Simulation summary

HSE06 + one-dimensional multiphonon theory predicts that the Ti-Be pair (Ti_Si–Be_Si) in 4H-SiC (No. 186) (Si_h–Si_k site pair, M(q = -1) = 1 μ_B, M(q = -2) = 0 μ_B) (remark: the carrier changes its orbital on the way; such values missed their lab check badly, and real capture can be far faster) has a direct multiphonon capture cross-section at 300 K (electron capture at charge -1) of 1.9e-22 cm², a direct multiphonon capture cross-section at 150 K (electron capture at charge -1) of 1.7e-23 cm², a direct multiphonon capture cross-section at 450 K (electron capture at charge -1) of 1.4e-21 cm², a direct multiphonon capture coefficient at 300 K (electron capture at charge -1) of 3.7e-15 cm³/s and an activation energy of the capture cross-section near 300 K (electron capture at charge -1) of 0.12 eV.
r²SCAN + one-dimensional multiphonon theory with HSE06 coupling gives the Sc-F pair (Sc_Ga–F_N) in wurtzite GaN (total spin moment of 1 μB in the +1 charge state and 0 μB in the 0 charge state) (remark: one charge is never the lowest (negative U); it has rearranged away from the named sites; near or past the s-wave limit, so it only shows fast capture; such values missed their lab check badly, and real capture can be far faster) a direct multiphonon capture cross-section at 300 K (electron capture at charge +1) of 2.3e-13 cm².
HSE06 + one-dimensional multiphonon theory gives the Ta-Ba pair (Ta_Hf–Ba_Hf) in monoclinic HfO₂ (total spin moment of 1 μB in the +2 charge state and 0 μB in the +1 charge state) (remark: the host also self-traps holes; from an extrapolated curve; such values missed their lab check badly, and real capture can be far faster) a direct multiphonon capture cross-section at 300 K (hole capture at charge +1) of 1.3e-17 cm², a direct multiphonon capture cross-section at 150 K (hole capture at charge +1) of 6.8e-19 cm², a direct multiphonon capture cross-section at 450 K (hole capture at charge +1) of 5.3e-17 cm², a direct multiphonon capture coefficient at 300 K (hole capture at charge +1) of 8.5e-11 cm³/s and an activation energy of the capture cross-section near 300 K (hole capture at charge +1) of 0.10 eV.